Calculated properties

Formula & Space group & Case & Functional & Magnetic moment of N [μB] \\
\hline
Co & Fm-3m & N-N pair (interstitial N), 108-site supercell, 2.61 Å apart, sharing 2 host neighbours, each N beside 6 Co & r2SCAN & 0.03 \\